Calculated properties

B2GP-PLYP-D3(BJ)//ωB97X-D3(BJ) gives the gas-phase ion-pair formation e⁻ + MoCl5(OH) → MoCl5⁺ + OH⁻ + e⁻ (remark: not checked against measurements) a 0 K thermochemical limit for the reaction of 9.32 eV.